{"compound": "Si–Mg–O–N glass (30.2 at.% Si, 9.5 at.% Mg, 41 at.% O and 19.3 at.% N)", "method": "HSE", "remark": "a learned potential made the glass", "calculated gap with tail states [eV]": 4.41}
{"compound": "glassy CuY (atomic ratio Cu:Y = 62:38)", "method": "r²SCAN", "remark": "a learned potential made the glass", "density [g/cm³]": 6.384, "mean coordination": 11.5, "mean bond length [Å]": 2.956, "formation energy [eV/atom]": -0.165}
{"compound": "In–Sn–Hf–O glass (21.8 at.% In, 9.6 at.% Sn, 5.5 at.% Hf and 63 at.% O)", "method": "r²SCAN", "remark": "a learned potential made the glass", "static dielectric constant": 17.0}
{"compound": "Al–Si–Sc–O glass (18.7 at.% Al, 13.1 at.% Si, 5.6 at.% Sc and 62.6 at.% O)", "method": "r²SCAN", "remark": "a learned potential made the glass", "formation energy [eV/atom]": -3.111}